Compound, Symmetry, System, Theory, H adsorption energy at an anion site [eV]
GdTa7O19, P-6c2, (0001) surface, DFT (r2SCAN), -0.17
Al3TaMo4O20(112) slab, P-1, on: anion, r2SCAN+U, -2.94
Co6O7(OH)5(101) slab, P2_1/m, on: anion, r2SCAN+U, -2.01
Sr5V3O13(0001) slab, P-3, -, r2SCAN+U, 0.44